Simulation summary

[r²SCAN] tetragonal Ta₃Mo₂Ni₄ (I4/mmm): theoretical band gap = 0.0 eV
[HSE] cubic LiCaSb (F4̄3m): theoretical band gap = 1.2 eV
[HSE] monoclinic LiYbYWO₆ (P2₁): theoretical band gap = 1.3 eV
[r²SCAN] φ-AgIn2 (I4/mcm): theoretical band gap = 0.0 eV; vs lab value: band gap 0 eV (C16, a metal, no gap)
[DD-RSH-CAM with spin-orbit coupling] BiAsO4 (I41/a): theoretical band gap = 4.7 eV
[r²SCAN] rhombohedral YHfPt₆ (R3̄m): theoretical band gap = 0.0 eV
[HSE] rhombohedral TaN₂H (R3m): theoretical band gap = 2.9 eV
[r²SCAN+rVV10] tetragonal Ta₂₆W₃Bi (P4/mmm): theoretical band gap = 0.0 eV
[r²SCAN] tetragonal CsTi₂Ir₈Sb₂ (P4/mmm): theoretical band gap = 0.0 eV
[HSE] Zr2GeSeS4 (R3m): theoretical band gap = 1.1 eV
[HSE] orthorhombic La₃₁SnO₃₂Se₈S₁₆ (Cmm2): theoretical band gap = 1.4 eV
[HSE] Be9C3N2 (P2/m): theoretical band gap = 2.0 eV
[r²SCAN] orthorhombic Sr₃ThAl₈ (Pmma): theoretical band gap = 0.0 eV
[DD-r²SCANH with spin-orbit coupling] NaGaO2 (R-3m): theoretical band gap = 6.8 eV
[r²SCAN] orthorhombic Mg₅Sc₂O₈ (Immm): theoretical band gap = 4.5 eV
[r²SCAN] monoclinic GdH₉C₆O₉ (P2₁): theoretical band gap = 4.5 eV